crystal, case, functional, remark, result
Zn at the Σ13 (320)[001] symmetric tilt grain boundary in fcc Cu, one solute atom per 0.69 nm², r2SCAN, not checked against measurements, energy change on moving the solute from a substitutional site in bulk Cu to the free-surface site where cleavage leaves it -0.31 eV
Al at the coincidence interface of Cu(111) with N-terminated WC-type TaN(0001), "one solute atom per 0.66 nm², matched at 4:3 surface cells, rotated by 30°, TaN strained by -0.6% and -0.6%", r2SCAN, "not checked against measurements; an idealized interface, with no sites tried inside the TaN; the fracture surfaces are metastable", "surface segregation energy E_seg^surf relative to substitution in bulk Cu, solute on the TaN fracture surface (negative if bound) -1.22 eV"
Si segregant at the N-terminated Cu(111)/TiN(111) coincidence interface, "areal solute density 1/0.66 nm⁻², commensurate 4:3 surface cells, θ = 30°, ε(TiN) = -2.4%, -2.4%", r2SCAN, "not checked against measurements; an idealized interface, with no sites tried inside the TiN", free-surface segregation energy of a solute from a substitutional site in bulk Cu to the Cu fracture surface (negative if bound) -0.44 eV
Ag at the Cu(111)/β-Si3N4(0001) coincidence interface, "areal solute density 1/0.50 nm⁻², commensurate 9:1 surface cells, θ = 0°, ε(Si3N4) = -0.3%, -0.3%", r2SCAN, "not checked against measurements; an idealized interface, with no sites tried inside the Si3N4; may not be fully relaxed; the conductor would break within itself first; the fracture surfaces are metastable", free-surface segregation energy of a solute from a substitutional site in bulk Cu to the Cu fracture surface (negative if bound) -0.78 eV
"Mn at the Cu(111)/Ta2N(0001) coincidence interface (trigonal Ta2N, Ta-terminated)", "areal solute density 1/0.72 nm⁻², commensurate 13:9 surface cells, θ = 13.9°, ε(Ta2N) = -1.2%, -1.2%", r2SCAN, "not checked against measurements; an idealized interface, with no sites tried inside the Ta2N; the conductor would break within itself first", free-surface segregation energy of a solute from a substitutional site in bulk Cu to the Cu fracture surface (negative if bound) -0.11 eV
Ni at the coincidence interface of Cu(111) with bcc Ta(110), "one solute atom per 0.78 nm², matched at 14:10 surface cells, rotated by 10.2°, Ta strained by 3.1% and -2.7%", r2SCAN, "not checked against measurements; an idealized interface, with no sites tried inside the Ta; the conductor would break within itself first", free-surface segregation energy of a solute from a substitutional site in bulk Cu to the Cu fracture surface (negative if bound) 0.03 eV